First-principles data

When ZrAuAl [Pnma, #62] is calculated with r2SCAN meta-GGA, the total magnetic moment per atom is 0.17 μB per atom.

We ran r2SCAN meta-GGA on SrCuPF [P4/nmm, #129] and found that its total magnetic moment per atom is 0.00 μB per atom.

We ran r2SCAN+rVV10 on Bi3InS6 [R3m] and found that its total magnetic moment per atom is 0.00 μB per atom.

We ran r2SCAN+rVV10 on LaGa2I5 [P2_1/m, #11] and found that its total magnetic moment per atom is 0.00 μB per atom.

We ran r2SCAN meta-GGA on TiGeSi [Cmcm] and found that its total magnetic moment per atom is 0.00 μB per atom.

When Sr4C13P2 [P-3] is calculated with r2SCAN+rVV10, the total magnetic moment per atom is 0.00 μB per atom.

We ran r2SCAN meta-GGA on Pd5InGe [P4/mmm] and found that its total magnetic moment per atom is 0.00 μB per atom.

We ran r2SCAN meta-GGA on HfTiBe2 [Fm-3m, #225] and found that its total magnetic moment per atom is 0.00 μB per atom.

When Li6AuZn [Fm-3m] is calculated with r2SCAN meta-GGA, the total magnetic moment per atom is 0.00 μB per atom.

We ran r2SCAN+rVV10 on CdZr(BO3)2 [P312, #149] and found that its total magnetic moment per atom is 0.00 μB per atom.

We ran r2SCAN+rVV10 on Hg3In2Te5Br2 [Imm2, #44] and found that its total magnetic moment per atom is 0.00 μB per atom.

We ran r2SCAN+rVV10 on Bi4Te2S [R-3m, #166] and found that its total magnetic moment per atom is 0.00 μB per atom.